DFT results

According to r2SCAN, HfNi4B (P6/mmm) has a magnetic moment per atom of 0.00 Bohr magnetons per atom.
According to PBE, YNiSnH (Pnma) has a volumetric mass density of 7.06 g/cm3, an energy above the convex hull of competing phases of -49 meV/atom, a cohesive energy E_c of 4.24 eV atom⁻¹ and a DOS(E_F) of 0.51 per eV per atom.
At the HSEsol level, BaS (P63/mmc) shows an E_form of -2.31 eV atom⁻¹. Experiment gives BaS (Fm-3m) a formation enthalpy of -108.1 kcal/mol (298 K).
At the r2SCAN+rVV10 level, MgC2O4Cl2 (C2) shows a lattice energy (E_latt) of 192.2 kJ mol⁻¹.
According to r2SCAN, BaGaSiH (P3m1) has a volumetric mass density of 4.72 g/cm3 and an energy above the convex hull of competing phases of -10 meV/atom.
According to r2SCAN, TlPbBiF6 (P-3) has an average volume per atom of 15.9 A^3/atom.
According to r2SCAN+D4, 1T-RhTe2 (P-3m1) has a calculated band-gap energy of 0.00 eV. In experiments on RhTe2 (pyrite type, Pa-3), the band gap is 0 eV (a metal, no gap).
At the r2SCAN level, KCu3Te2 (C2/m) shows a volumetric mass density of 5.74 g/cm3, an energy above the convex hull of competing phases of 22 meV/atom and a cohesive energy E_c of 3.24 eV atom⁻¹.
According to r2SCAN+rVV10, Pb2ZnWO6 (R3) has a magnetic moment per atom of 0.00 Bohr magnetons per atom.
At the r2SCAN level, Rb2TeO4 (I4/mmm) shows an E_form of -1.49 eV atom⁻¹.
According to r2SCAN+rVV10, Hg3GaAsSCl4 (P63mc) has a magnetic moment per atom of 0.00 Bohr magnetons per atom.
At the r2SCAN linear response, Monte Carlo level, La3Mn2As2F7 (Imm2) (transition: Néel) shows an AFM transition temperature T_N from linear-response J_ij of 245 K.
At the r2SCAN level, TiNbGa2 (I4/mmm) shows a magnetic moment per atom of 0.00 Bohr magnetons per atom.
At the LDA against the same mixture relaxed again level, Li4Fe2Zr2O9 (Cmmm) (compare: mixture) shows a ΔE_LDA vs. competing-phase mixture of 56 meV/atom.
According to PBE, Pd3Pb2S2 (Imma) has a magnetic moment per atom of 0.00 Bohr magnetons per atom.
At the r2SCAN level, BaRuRhSb2 (P4/nmm) shows an E_form of -0.65 eV atom⁻¹.
At the r2SCAN+rVV10 level, Be3O2F2 (Pmc21) shows an average volume per atom of 8.0 A^3/atom.
According to r2SCAN, SrMgC4 (R32) has an average volume per atom of 18.5 A^3/atom.
According to r2SCAN, L21 Ir2MnAl has a calculated band-gap energy of 0.00 eV.
According to r2SCAN+rVV10, CdMnI4 (I-4) has a largest site-resolved magnetic moment of 4.42 Bohr magnetons, a J_s of 0.00 T and a ferromagnetic stabilization energy relative to the lowest competing magnetic order of -1 meV per magnetic atom.
At the r2SCAN level, Mn7Fe2Sb8 (Cm) shows an E_form of -0.12 eV atom⁻¹.
According to PBE, L12 PuPt3 has an E_form of -0.69 eV atom⁻¹. Experiment gives it a formation enthalpy of -219 kJ/mol, or -0.568 eV/atom (298 K, Knudsen effusion mass spectrometry).
At the r2SCAN+rVV10 level, KOH·4H2O (P21/c) shows a calculated E_g^dir of 5.44 eV.
At the r2SCAN level, BaCdPb (P-6m2) shows an E_form of -0.56 eV atom⁻¹.
At the r2SCAN level, MnFeS2 (I-42d) shows a largest site-resolved magnetic moment of 4.07 Bohr magnetons, a J_s of 0.15 T and a ferromagnetic stabilization energy relative to the lowest competing magnetic order of -243 meV per magnetic atom.
At the PBE level, NpRh4As3 (P4/mmm) shows a volumetric mass density of 10.52 g/cm3, an energy above the convex hull of competing phases of 17 meV/atom, a cohesive energy E_c of 5.12 eV atom⁻¹ and a DOS(E_F) of 0.86 per eV per atom.
According to r2SCAN, TiMoC2 (I41/amd) has a compression modulus of 312 GPa.
According to r2SCAN, Ba2LuF7 (P-1) has a volumetric mass density of 5.86 g/cm3, an energy above the convex hull of competing phases of 27 meV/atom and a cohesive energy E_c of 5.72 eV atom⁻¹.
At the r2SCAN level, BeCO3 (Ama2) (gap: HSE06, wavelength: 589, thickness: 500) shows a calculated Kane energy parameter of the lowest vertical band-to-band transition of 0.01 eV.
According to PBE linear response, CoRh2Zn (P4/mmm) (transition: Curie) has a Curie-Weiss temperature from linear response of 570 K and a spin-wave bandwidth (linear response) of 146 meV.
At the r2SCAN level, LiEuAs (Pnma) shows an E_form of -1.21 eV atom⁻¹.
At the r2SCAN level, Ta4C3N (Pm-3m) shows a magnetic moment per atom of 0.00 Bohr magnetons per atom.